Q: What does optB88-vdW give for a sheet of gamma-InSe [R3m] (2-layer slab)?
A: The effective mass of electrons is 0.15 m₀.

Q: What does PBE+D3(BJ) give for hexagonal MoPBr [P63mc]?
A: The V/N is 18.3 Å3/atom.

Q: What does HSE06@PBE give for Ruddlesden-Popper Ba2ZrO4?
A: The theoretical lowest direct band-gap energy E_dir is 5.137 eV.

Q: What does rev-vdW-DF2 give for orthorhombic Sn2MgO3 [Cmme]?
A: The V/N is 18.1 Å3/atom.

Q: What does MEAM (force field) give for a (1 0 0) slab of orthorhombic Fe2CoNi [Imm2] (film thickness 4.9 Å)?
A: The specific surface energy is 2.20 J/m2.

Q: What does r²SCAN give for Si replacing B (Si_B) (next to 3 As and 1 Sb) in trigonal GaB2AsSb2 [P3m1] (substituted fraction x = 1/8)?
A: The ΔE_sub is -0.31 eV.

Q: What does SevenNet-l3i5 (machine-learned potential) give for Pt substituting for Ni in B2 NiAl [Pm-3m] (1 in 16)?
A: The ΔE_sub is -0.40 eV.

Q: What does GGA-PBEsol give for the (001) surface of InGaBi2 [P-4m2] (14.3 Å film)?
A: The specific surface energy is 0.29 J/m2.

Q: What does revPBE give for the (10-10) surface of MoIr [R-3m] (3.9 Å film)?
A: The WF is 4.11 eV.

Task: estimate the GGA-PBEsol result for CsCl-type CoFe.
Answer: net magnetic moment μ 2.25 μB per atom
Experiment gives it a saturation moment per atom of 2.35 μB (CuZn type, 0 K, ordered state).

Q: What does GGA-PBE give for orthorhombic AlInGa6Sb6As2 [Imm2]?
A: The V/N is 29.3 Å3/atom.

Task: estimate the SCAN result for a sheet of HfTe2 [P-3m1] (1 layer).
Answer: theoretical energy band gap 0.00 eV

Task: estimate the LDA result for the (110) surface of δ-TiH2 [Fm-3m] (14.1 Å film).
Answer: WF 3.53 eV

Q: What does MACE-MPA-0 (machine-learned potential) give for a neutral vacancy on the As sublattice (V_As) in tetragonal ordered InP0.75As0.25 [I-42m] (32-atom host supercell, chemical potentials taken from the elemental phases)?
A: The defect formation enthalpy ΔH_f is 2.10 eV.

Task: estimate the LDA result for a (1 1 0) slab of tetragonal ordered Rb0.5K0.5Cl [P4/mmm] (film thickness 9.4 Å).
Answer: avg. NN distance r_NN 3.065 Å, slab thickness d between the centres of the outermost atoms 6.360 Å and shortest interatomic distance 3.011 Å

Q: What does vdW-DF-cx give for Ge replacing Sb (Ge_Sb) (next to 4 Al) in triclinic GaAl5P4Sb2 [P1] (substituted fraction x = 1/4) (remark: doubtful: it includes the strain energy of another functional's geometry)?
A: The ΔE_sub is 0.36 eV.

Task: estimate the RPBE result for Ge4Te3S [Pm-3m].
Answer: enthalpy of formation -0.01 eV per atom

Task: estimate the GGA-PBE result for Pb replacing Sb (Pb_Sb) in trigonal Ge2Sb2Te5 (substituted fraction x = 1/8) (remark: doubtful: it includes the strain energy of another functional's geometry).
Answer: ΔE_sub -0.43 eV

Task: estimate the r²SCAN result for In2AlPAs2 [Cm].
Answer: unit-cell parameter a 7.203 Å, lattice parameter b 12.52 Å and length of lattice vector c 4.150 Å

Q: What does GGA-PBEsol give for Zr substituting for Ti (site 3 of 3) in VTi3Si4 [Pmmm] (1 in 12)?
A: The ΔE_sub is 0.26 eV.

Task: estimate the MACE-MPA-0 (machine-learned potential) result for a neutral Ge-on-Si antisite defect (Ge_Si) (next to 3 C and 1 Ge) in trigonal Si3CGe2 [P3m1] (24-atom host supercell, chemical potentials taken from the elemental phases).
Answer: defect formation enthalpy ΔH_f 0.01 eV

Q: What does GLLB-SC give for a (1 1 0) slab of thortveitite-type Y2Si2O7 (film thickness 10.8 Å)?
A: The theoretical lowest direct band-gap energy E_dir is 8.476 eV.

Task: estimate the r²SCAN result for a (0 0 1) slab of α-MoSi2 [I4/mmm] (film thickness 15.6 Å) (remark: doubtful: it includes the strain energy of another functional's geometry).
Answer: specific surface energy 2.45 J/m2

Task: estimate the GGA-PBE result for a (110) film of ScAg (~12 Å thick, outermost Sc replaced by Mg).
Answer: WF 3.75 eV

Q: What does r²SCAN+rVV10 give for hexagonal graphite (C)?
A: The unit-cell parameter a is 2.455 Å, the length of lattice vector c is 6.696 Å, the ρ_calc is 2.282 g/cm^3, the avg. NN distance r_NN is 1.418 Å and the mean layer spacing is 3.348 Å.
In experiments on it, a = 2.47, c = 6.724 Å (2H graphite, X-ray powder diffraction) and the density is 2.25 g/cm³ (graphite, fibre).

Q: What does rSCAN give for the (11-20) surface of CuPt-ordered InGaP2 [R3m] (4.0 Å film)?
A: The ionisation energy is 5.81 eV.

Q: What does PBE+D3(BJ) give for a sheet of orthorhombic ordered W0.5Mo0.5S2 [Pmmn] (2-layer slab)?
A: The avg. NN distance r_NN is 2.403 Å, the thickness between the outermost atoms is 9.220 Å and the mean layer spacing is 6.075 Å.

Task: estimate the GGA-PBEsol result for cubic NiAg3 [Pm-3m].
Answer: enthalpy of formation 0.18 eV per atom

Task: estimate the GGA-PBE result for a (0 0 1) slab of FeSi-type CoSi (film thickness 8.9 Å).
Answer: theoretical energy band gap 0.00 eV

Task: estimate the LDA result for a (0 0 1) slab of rock-salt HfC [Fm-3m] (film thickness 4.7 Å).
Answer: WF 3.48 eV
As measured, HfC (Fm-3m) has a work function of 3.4 eV.

Q: What does revPBE give for Mg replacing Sn (Mg_Sn) in tetragonal ordered Si0.5Ge0.25Sn0.25 [P-4m2] (25% Mg doping, +2% biaxial strain in the (001) plane) (remark: doubtful: a missing or small moment may come from starting with too little spin, or none)?
A: The total magnetization of the cell is 0.000 μ_B and the largest single-site spin moment (m_max) is 0.000 μ_B.

Task: estimate the GGA-PBEsol result for cubic InW3 [Fm-3m].
Answer: electronic DOS in a window of about ±0.4 eV centered on the Fermi energy 0.828 states/eV per atom